Computed values

We ran HSE on monoclinic PbIn₁₅O₂₄ (space group P2, monoclinic) and found that its calculated minimum vertical gap between the valence and conduction bands is 1.17 eV, its theoretical density is 7.26 g cm⁻³ and its energy relative to competing phases is 20 meV atom⁻¹. We ran HSE on In2HfBr6 (space group Fm-3m) and found that its calculated minimum vertical gap between the valence and conduction bands is 4.06 eV. When cubic ThTaN₃ is calculated with HSE, the calculated minimum vertical gap between the valence and conduction bands is 0.88 eV, the calculated band gap with SOC is 0.58 eV, the theoretical density is 11.53 g cm⁻³ and the energy relative to competing phases is 239 meV atom⁻¹. When orthorhombic Sr₃P₂H₄ (space group Pna2₁, orthorhombic) is calculated with HSE, the calculated minimum vertical gap between the valence and conduction bands is 1.89 eV and the calculated band gap with SOC is 1.89 eV. We ran r2SCAN+U on monoclinic Li₂NiO₃ (space group C2/c, monoclinic) and found that its calculated minimum vertical gap between the valence and conduction bands is 0.83 eV. We ran PBE0 on LaNdO3 (space group Pna21) (remark: 4f levels left out) and found that its calculated minimum vertical gap between the valence and conduction bands is 6.16 eV and its calculated band gap with SOC is 6.14 eV. When tetragonal Y₃O₃TeI (space group P4/nmm, tetragonal) is calculated with HSE, the calculated minimum vertical gap between the valence and conduction bands is 2.95 eV. We ran HSE on tetragonal Mo₂OsAs₇ (space group I4/mmm, tetragonal) and found that its calculated minimum vertical gap between the valence and conduction bands is 1.19 eV.